DFT results

formula; symmetry; system; theory; result
CSi; P63mc, no. 186; silicon recoil atom, 4H polytype, on one of the polytype's inequivalent sites, bonded to 4 C, 192-atom cell at 0 K, kicked along [1 -0.01 -0.99 -0.23], 4° from pointing at a bonded neighbour, on a line that passes 0.1 Å from the C atom 1.9 Å ahead; r2SCAN molecular dynamics; "maximum kinetic energy of any atom other than the PKA at a recoil energy of 11.9 eV 5.4 eV; maximum kinetic energy of any atom other than the PKA at a recoil energy of 14.3 eV 6.9 eV; maximum kinetic energy of any atom other than the PKA at a recoil energy of 17.2 eV 8.7 eV; maximum kinetic energy of any atom other than the PKA at a recoil energy of 18.8 eV 9.7 eV; maximum kinetic energy of any atom other than the PKA at a recoil energy of 20.6 eV 10.9 eV"
N4Si3; -; nitrogen recoil atom, β-Si3N4 structure, on a threefold axis, bonded to 3 Si, 182-atom cell at 0 K, kicked about 3° off [0001], 87° from pointing at a bonded neighbour, on a line that passes 0.1 Å from the N atom 2.9 Å ahead; r2SCAN molecular dynamics; "maximum kinetic energy of any atom other than the PKA at a recoil energy of 11.9 eV 0.8 eV; maximum kinetic energy of any atom other than the PKA at a recoil energy of 14.3 eV 2.3 eV; maximum kinetic energy of any atom other than the PKA at a recoil energy of 15.7 eV 3.7 eV; maximum kinetic energy of any atom other than the PKA at a recoil energy of 17.2 eV 5.1 eV"